Compound & Symmetry & System & Functional & Remark & Result \\
\hline
In2Ta2CO7 & P1 & far pair & optPBE-vdW & doubtful: it includes the strain energy of another functional's geometry & interaction energy of the pair (negative for attraction) -0.999 eV \\
monoclinic MgCoNi$_{2}$N & P2/m & oxygen atom occupying a nitrogen lattice site, 1 out of 6 & r²SCAN & - & density of states within about 0.4 eV of the Fermi level 0.424 states/eV per atom; spin polarisation near the Fermi level -43.96 %; net spin moment of the cell 11.01 μB; largest spin moment on one atom 1.470 μB \\
hexagonal Mg$_{3}$Ru$_{2}$PtSn$_{3}$ & P-62m & (10-10) surface plane, d$_{slab}$ = 19.4 Å & r²SCAN & doubtful & density of states within about 0.2 eV of the Fermi level 0.448 states/eV per atom \\
monoclinic Mg$_{3}$ZnO$_{4}$ & C2/m & - & r²SCAN & - & lattice constant a 17.95 Å; lattice constant b 3.480 Å; lattice constant c 6.013 Å \\
monoclinic In$_{4}$Al$_{3}$As$_{2}$Sb$_{5}$ & Cm & cadmium atom occupying an aluminum lattice site (next to 4 Sb), 1 out of 9 & r²SCAN+SOC & doubtful: it includes the strain energy of another functional's geometry & substitution energy 0.7 eV \\
orthorhombic TiVRu$_{4}$Ni$_{2}$ & Cmmm & - & optB86b-vdW & doubtful: it includes the strain energy of another functional's geometry & energy of mixing from VRu2Ni and TiRu2Ni in the P4/mmm structure -2.657 meV/atom \\
Al4SbP3 & P-43m & - & SOGGA11 & - & volume 22 Å³/atom \\
Ce2U2B3C5 & Pmm2 & - & SCAN & doubtful: it includes the strain energy of another functional's geometry & formation energy -0.4 eV/atom \\
NbIr & P4/mmm & Pd substituting for Ir, 1 in 16 & r²SCAN & - & density of states within about 0.4 eV of the Fermi level 0.746 states/eV per atom \\
tetragonal TiTa$_{2}$Fe$_{3}$ & P4/mmm & - & r²SCAN & doubtful & density of states within about 0.4 eV of the Fermi level 0.664 states/eV per atom; spin polarisation near the Fermi level 38.99 %; largest spin moment on one atom 1.508 μB \\
triclinic Y$_{3}$Te$_{2}$S$_{2}$ & P-1 & - & r²SCAN & - & lattice constant a 4.034 Å; lattice constant b 6.967 Å; lattice constant c 7.370 Å \\
MgGaNO & Pca21 & (100) surface, 11.2 Å film & MACE-MPA-0+D3(BJ) (machine-learned potential) & - & surface energy 1.7 J/m2 \\